DFT results

Q: What does r2SCAN give for CsGaTe2 (space group C2)?
A: The mean distance d_avg of the 2 nearest atoms from the Te site is 2.638 angstrom.